Simulation summary

With r²SCAN, we obtain for the (131) surface of Hf3Ni2Si3 (Cmcm) (no spin) a work function of 4.4 eV.
With r²SCAN, we obtain for the Co2Ni3Be4Si2(123) surface (Immm, no. 71) a work function of 5.0 eV.
With r²SCAN, we obtain for the Zr2TaC2(10-1) surface (C2/c, no. 15) a work function of 3.5 eV.
With r2SCAN+rVV10, we obtain for the Ti3O3N(110) surface (Pm-3m, no. 221) a work function of 2.3 eV.
Calculations on the hexagonal close-packed magnesium(0001) surface with r²SCAN yield a work function of 3.8 eV. As measured, it has a work function of 3.86 eV (hcp, (0001) face).
With r²SCAN, we obtain for the KNb2O4(010) surface (Pmmn, no. 59) a work function of 0.5 eV.
With r²SCAN, we obtain for the (111) surface of LaNiGa2 (Cmcm) (no spin) a work function of 3.6 eV.
Calculations on the ScZr2N2(01-15) surface (R-3m, no. 166) with r²SCAN yield a work function of 3.1 eV.
With r²SCAN, we obtain for the (131) surface of NdNiSi2 (Cmcm) (no spin) a work function of 3.8 eV.
Calculations on the VW2B4(112) surface (Immm, no. 71) with r²SCAN yield a work function of 4.7 eV.
Calculations on the Pt4AlSnGe2(110) surface (Cmc2_1, no. 36) with r²SCAN yield a work function of 4.7 eV.
Calculations on the (100) surface of YbRh2Ge2 (P4/nmm) with GGA-PBEsol yield a work function of 4.1 eV.
With r²SCAN, we obtain for the Ni2Pd4Pt3(191) surface (Cmmm, no. 65) a work function of 5.2 eV.
Calculations on the (10-10) surface of barium platinate (BaPtO3) (P6_3/mmc, no. 194) with r²SCAN yield a work function of 3.8 eV.
Calculations on the PtRuSbTe3(001) surface (P2_1, no. 4) with r2SCAN+rVV10 yield a work function of 4.8 eV.
Calculations on the (001) surface of InTi3S6 (C2/m) with r2SCAN+rVV10 yield a work function of 4.4 eV.